First-principles data

The band of the Hf-N stretch of N bonded to two C and Hf (mixed with the rock of CH3 bonded to N; symmetric N-C stretch of CH3 bonded to N; the higher in wavenumber of 2 such; one mode per cell) at the reacting site after the step O-H* + HfCp(NMe2)3 → O-Hf(C5H5)(NMe2)2* + HNMe2 on α-cristobalite SiO2(101) surface with 4.9 single silanol groups per nm² (1.6 nm² per periodic cell) was studied in rev-vdW-DF2 (remark: such values missed their lab check in r2SCAN+rVV10; the product may have lower forms), where its harmonic normal-mode frequency equals 532 cm-1.